Hf₆MoSb₂ [P6̄2m]
functional: r²SCAN
elastic constant (C11): 171 GPa
elastic constant (C12): 131 GPa
elastic constant (C13): 86.2 GPa
elastic constant (C33): 173 GPa
elastic constant (C44): 80.1 GPa

Ca3Cu2Au4 [C2/m]
functional: r²SCAN
elastic constant (C44): 18.2 GPa
elastic constant (C55): 25.8 GPa
elastic constant (C66): 26.5 GPa
elastic constant (C15): -5.2 GPa
elastic constant (C25): -16.3 GPa
elastic constant (C35): -10.8 GPa

CsMoO₂F₃ [Imma]
functional: r²SCAN
elastic constant (C44): 3.4 GPa
elastic constant (C55): 14.1 GPa
elastic constant (C66): 7.2 GPa

kesterite Ag₂ZnSiSe₄
functional: r²SCAN
elastic constant (C11): 77.4 GPa
elastic constant (C12): 50.8 GPa
elastic constant (C13): 49.5 GPa
elastic constant (C33): 64.9 GPa
elastic constant (C44): 17.5 GPa
elastic constant (C66): 25.0 GPa

Ba2Fe3HP6O22 [P-1]
functional: r²SCAN+U
elastic constant (C45): 7.3 GPa
elastic constant (C46): -11.8 GPa
elastic constant (C56): -4.8 GPa

CuTi₃S₆ [R3̄]
functional: r²SCAN
elastic constant (C15): 7.7 GPa

FeCo₂ [Cmcm]
functional: r²SCAN
elastic constant (C11): 373 GPa
elastic constant (C12): 73.9 GPa
elastic constant (C13): 153 GPa
elastic constant (C22): 372 GPa
elastic constant (C23): 153 GPa
elastic constant (C33): 292 GPa

Mg₃Ag₂In [P4/mmm]
functional: r²SCAN
elastic constant (C11): 75.3 GPa
elastic constant (C12): 55.3 GPa
elastic constant (C13): 54.5 GPa
elastic constant (C33): 61.2 GPa
elastic constant (C44): 35.8 GPa
elastic constant (C66): 41.8 GPa

Ni₅PdSe₈ [F4̄3m]
functional: r²SCAN
elastic constant (C11): 127 GPa
elastic constant (C12): 74.9 GPa
elastic constant (C44): 32.8 GPa

Bi4TeS5 [C2/m]
functional: r²SCAN+rVV10
elastic constant (C44): 33.9 GPa
elastic constant (C55): 11.5 GPa
elastic constant (C66): 12.7 GPa
elastic constant (C15): -7.2 GPa
elastic constant (C25): -10.6 GPa
elastic constant (C35): -14.4 GPa

Ba₂NiPtO₆ [P3̄m1]
functional: r²SCAN+U
remark: elastically unstable
elastic constant (C11): 151 GPa
elastic constant (C12): 55.9 GPa
elastic constant (C13): 32.5 GPa
elastic constant (C33): 244 GPa
elastic constant (C44): -1.2 GPa
elastic constant (C14): 2.3 GPa

Ga₇Al₃ [P1̄]
functional: r²SCAN
elastic constant (C45): -1.0 GPa
elastic constant (C46): 0.9 GPa
elastic constant (C56): 8.4 GPa

W₂Ga₂Al₇ [C2/m]
functional: r²SCAN
elastic constant (C11): 155 GPa
elastic constant (C12): 89.3 GPa
elastic constant (C13): 103 GPa
elastic constant (C22): 227 GPa
elastic constant (C23): 90.5 GPa
elastic constant (C33): 167 GPa

CaAuScTe₃ [P2₁/m]
functional: r²SCAN+rVV10
elastic constant (C44): 22.4 GPa
elastic constant (C55): 15.8 GPa
elastic constant (C66): 30.9 GPa
elastic constant (C15): -3.6 GPa
elastic constant (C25): 1.2 GPa
elastic constant (C35): 0.0 GPa

LaYAgAu [Amm2]
functional: r²SCAN
elastic constant (C11): 97.5 GPa
elastic constant (C12): 51.9 GPa
elastic constant (C13): 65.2 GPa
elastic constant (C22): 77.9 GPa
elastic constant (C23): 56.5 GPa
elastic constant (C33): 101 GPa

Y₃ScP₄ [P2/c]
functional: r²SCAN
elastic constant (C46): 17.0 GPa

pentlandite-type Co₈RhS₈
functional: r²SCAN
elastic constant (C11): 237 GPa
elastic constant (C12): 56.1 GPa
elastic constant (C44): 60.5 GPa

C₆H₃CsN₂O₆ [P1̄]
functional: r²SCAN+rVV10
elastic constant (C24): -7.0 GPa
elastic constant (C25): -6.0 GPa
elastic constant (C26): -3.8 GPa
elastic constant (C34): 6.3 GPa
elastic constant (C35): -14.7 GPa
elastic constant (C36): -4.1 GPa

Ir2PdAl3 [P4/mmm]
functional: r²SCAN
elastic constant (C11): 409 GPa
elastic constant (C12): 105 GPa
elastic constant (C13): 168 GPa
elastic constant (C33): 263 GPa
elastic constant (C44): 118 GPa
elastic constant (C66): 113 GPa

Au₄Ga₂Bi₃ [C2/m]
functional: r²SCAN
elastic constant (C11): 96.4 GPa
elastic constant (C12): 76.9 GPa
elastic constant (C13): 47.9 GPa
elastic constant (C22): 94.9 GPa
elastic constant (C23): 47.6 GPa
elastic constant (C33): 104 GPa

C9H11NOS [P-1]
functional: r²SCAN+rVV10
elastic constant (C44): 6.6 GPa
elastic constant (C55): 9.5 GPa
elastic constant (C66): 5.4 GPa
elastic constant (C14): -0.1 GPa
elastic constant (C15): -0.7 GPa
elastic constant (C16): 2.6 GPa

Y₂Pt₂Si₃ [Cmcm]
functional: r²SCAN
elastic constant (C11): 216 GPa
elastic constant (C12): 79.7 GPa
elastic constant (C13): 91.5 GPa
elastic constant (C22): 268 GPa
elastic constant (C23): 83.6 GPa
elastic constant (C33): 287 GPa

Zr₂RuPt₃Si₄ [P4̄m2]
functional: r²SCAN
elastic constant (C11): 282 GPa
elastic constant (C12): 147 GPa
elastic constant (C13): 159 GPa
elastic constant (C33): 275 GPa
elastic constant (C44): 62.9 GPa
elastic constant (C66): 127 GPa

Sc₂OSe₂ [C2/m]
functional: r²SCAN
elastic constant (C46): -1.2 GPa

Ba3NiNb2O9 [P-3m1]
functional: r²SCAN+U
elastic constant (C11): 269 GPa
elastic constant (C12): 93.8 GPa
elastic constant (C13): 84.7 GPa
elastic constant (C33): 284 GPa
elastic constant (C44): 76.2 GPa
elastic constant (C14): 11.4 GPa

CaAg₄In₂ [R3̄m]
functional: r²SCAN
remark: elastically unstable
elastic constant (C11): 107 GPa
elastic constant (C12): 48.8 GPa
elastic constant (C13): 30.0 GPa
elastic constant (C33): 55.0 GPa
elastic constant (C44): -1.6 GPa
elastic constant (C14): 12.5 GPa

La₂CoGa [P2₁/m]
functional: r²SCAN
elastic constant (C11): 61.4 GPa
elastic constant (C12): 30.9 GPa
elastic constant (C13): 34.9 GPa
elastic constant (C22): 62.0 GPa
elastic constant (C23): 34.0 GPa
elastic constant (C33): 81.6 GPa

Y2PdPtGa4 [Amm2]
functional: r²SCAN
elastic constant (C11): 158 GPa
elastic constant (C12): 105 GPa
elastic constant (C13): 55.8 GPa
elastic constant (C22): 198 GPa
elastic constant (C23): 76.0 GPa
elastic constant (C33): 193 GPa

LaIrPtAl₂ [P4/nmm]
functional: r²SCAN
elastic constant (C11): 191 GPa
elastic constant (C12): 112 GPa
elastic constant (C13): 99.9 GPa
elastic constant (C33): 183 GPa
elastic constant (C44): 44.5 GPa
elastic constant (C66): 42.4 GPa

InMo₆S₈ [R3̄]
functional: r²SCAN
elastic constant (C11): 97.7 GPa
elastic constant (C12): 49.4 GPa
elastic constant (C13): 53.9 GPa
elastic constant (C33): 142 GPa
elastic constant (C44): 30.3 GPa
elastic constant (C14): 19.1 GPa

KBiP2S6 [P21]
functional: r²SCAN
elastic constant (C11): 34.7 GPa
elastic constant (C12): 9.1 GPa
elastic constant (C13): 12.4 GPa
elastic constant (C22): 18.5 GPa
elastic constant (C23): 12.7 GPa
elastic constant (C33): 27.2 GPa

NbIr2Pt [P4/mmm]
functional: r²SCAN
elastic constant (C11): 501 GPa
elastic constant (C12): 217 GPa
elastic constant (C13): 228 GPa
elastic constant (C33): 504 GPa
elastic constant (C44): 205 GPa
elastic constant (C66): 208 GPa